Computed values

Pt<sub>3</sub>Mo (I4/mmm, No. 139) by PBEsol => mean density of states in a window of roughly ±0.2 eV centred on E<sub>F</sub> 0.771 states/eV per atom, ⟨v<sub>F</sub>⟩ 4.288 10⁵ m/s
Co<sub>2</sub>MnLu<sub>2</sub> (Immm, No. 71) by HSE06 (remark: doubtful: it relaxed to a cell whose proportions differ from the given one's by over 8%) => mean density of states in a window of roughly ±0.2 eV centred on E<sub>F</sub> 0.396 states/eV per atom, spin polarization near the Fermi level 18.69 %, max. atomic spin moment m<sub>s</sub> 4.144 μ_B
hcp indium by WC => mean density of states in a window of roughly ±0.2 eV centred on E<sub>F</sub> 0.480 states/eV per atom, ⟨v<sub>F</sub>⟩ 12.99 10⁵ m/s
GaPd<sub>2</sub>Zr (Fm-3m, No. 225) by LDA+SOC => mean density of states in a window of roughly ±0.2 eV centred on E<sub>F</sub> 0.679 states/eV per atom, ⟨v<sub>F</sub>⟩ 3.862 10⁵ m/s
Au<sub>2</sub>Zr<sub>3</sub>Hf (P4mm, No. 99) by vdW-DF-cx => mean density of states in a window of roughly ±0.2 eV centred on E<sub>F</sub> 0.474 states/eV per atom
Cu<sub>2</sub>STe (P-4m2, No. 115), (100) in-plane biaxial strain of +2.4%, no out-of-plane cell relaxation by SCAN => mean density of states in a window of roughly ±0.2 eV centred on E<sub>F</sub> 0.639 states/eV per atom, ⟨v<sub>F</sub>⟩ 4.545 10⁵ m/s
NbTiSe<sub>4</sub> (P2/m, No. 10), ε<sub>biax</sub> = +2% in the (001) plane by LDA (VWN) => mean density of states in a window of roughly ±0.2 eV centred on E<sub>F</sub> 0.577 states/eV per atom
Hf<sub>3</sub>S<sub>2</sub>Se<sub>3</sub>Te (P3m1, No. 156) by LDA (VWN) => mean density of states in a window of roughly ±0.2 eV centred on E<sub>F</sub> 0.188 states/eV per atom